Calculated properties

tetragonal CaMgLa2(110) slab (P4mm, No. 99), 13.0 Å slab / r²SCAN / ⟨dNN⟩: 3.420 Å / z_max − z_min of the slab's atomic positions: 10.71 Å / shortest interatomic distance d_min: 3.337 Å